Calculations on ordered Cd0.5Hg0.5S (#115) (-0.75% biaxial strain in the (001) plane) with hybrid DFT (HSE06) yield a theoretical smallest direct gap of 0.924 eV.